amorphous InGaZnO4, O atom (bonded to 2 Ga and 1 Zn; to 2 Ga and 2 Zn without the defect; 3.36 Å from the defect) at interstitial H (charge +1; as a hydroxyl; nearest metals Ga at 2.4 Å, Ga at 2.7 Å, Zn at 2.7 Å, Ga at 2.8 Å and Ga at 3.2 Å)
functional: LAK on r2SCAN geometries
remark: such values missed their lab check; a learned potential made the glass; includes a lasting rearrangement of the glass
C_Q(¹⁷O): -2.47 MHz

amorphous In-Ga-Zn-O (In:Ga:Zn = 5:1:3), O atom (bonded to 2 In and 2 Zn at 1.96 to 2.28 Å), melt-quench model no. 3, without defects
functional: r2SCAN meta-GGA
remark: such values missed their lab check; a learned potential made the glass; the sign means little, as η is near 1
C_Q(¹⁷O): 1.74 MHz
asymmetry parameter η of the electric field gradient tensor: 0.99

amorphous In-Ga-Zn-O (In:Ga:Zn = 2:2:1), O atom (bonded to 3 In and 1 Ga at 1.87 to 2.28 Å), melt-quench model no. 3, without defects
functional: r2SCAN with semicore states
remark: such values missed their lab check; a learned potential made the glass
C_Q(¹⁷O): -2.82 MHz

amorphous In-Ga-Zn-O (In:Ga:Zn = 1:3:2), O atom (bonded to 1 Ga and 3 Zn; to 1 Ga and 2 Zn without the defect; 2.72 Å from the defect) at interstitial H (charge -1; as H on metal; nearest metals Ga at 1.6 Å, Zn at 2.0 Å, Ga at 2.6 Å, Ga at 2.9 Å and Ga at 3.0 Å)
functional: r2SCAN meta-GGA
remark: such values missed their lab check; a learned potential made the glass; usually not the lowest form at this charge
C_Q(¹⁷O): 3.36 MHz
asymmetry parameter η of the electric field gradient tensor: 0.44